DFT results

La₅CS₄, film, in (110) orientation,, ~13 Å slab cut parallel to {210} of the cubic parent structure, with Y occupying the outermost La sites by DFT (r2SCAN) -> calculated energy band gap 0.00 eV
HgI2 (space group I41/amd) by HSE06+D3 -> calculated energy band gap 2.24 eV [experiment: HgI2 (tetragonal (red), P42/nmc): band gap 2.1 eV (single crystal)]
ordered Cd₀.₂₅Mg₀.₅Zn₀.₂₅S (space group C2) by hybrid DFT (HSE06) -> calculated energy band gap 3.57 eV
PtIrLa₃ (space group C2/m), (110) facet, 8.2 Å thick by DFT (r2SCAN) -> calculated energy band gap 0.00 eV
Hf2Zr2NbN5 (space group I4mm), (110) surface, 9.0 Å film by DFT (r2SCAN) -> calculated energy band gap 0.00 eV
GaCdZn (space group P4/nmm) by DFT (r2SCAN) -> calculated energy band gap 0.00 eV
Cr₃Si₄ (space group I4/mmm) by DFT-PBEsol -> calculated energy band gap 0.00 eV
In₂Pd₄Ca (space group I4/mcm) by HISS -> calculated energy band gap 0.00 eV
molybdenum diarsenide (space group C2/m), (110) facet, 6.1 Å thick by hybrid DFT (HSE06) -> calculated energy band gap 0.00 eV [experiment: bulk MoAs2 (C2/m): band gap 0 eV (a metal, no gap)]
Fe3Ni (space group Fm-3m) by hybrid DFT (HSE06) -> calculated energy band gap 0.00 eV
Sn₆Cu₅Au (space group P3̄1m), (112̄0) facet, 10.8 Å thick by DFT-PBEsol -> calculated energy band gap 0.00 eV
AgPS (space group Pnma), (100) facet, 11.8 Å thick by DFT (r2SCAN) -> calculated energy band gap 0.27 eV
CoSeBr (space group C2/m), sheet, 1 layer by r2SCAN+rVV10 -> calculated energy band gap 1.29 eV
Ni₂SrGe (space group R3̄m), (112̄0) facet, 6.1 Å thick by hybrid DFT (HSE06) -> calculated energy band gap 0.00 eV
AlMgB₄ (space group P6/mmm) by DFT-PBEsol -> calculated energy band gap 0.00 eV [experiment: AlMgB4 (phase not stated): band gap 0 eV (a metal, no gap)]
Ga₂Al₂BaO₇ (space group P6₃/m) by DFT (LDA) -> calculated energy band gap 3.96 eV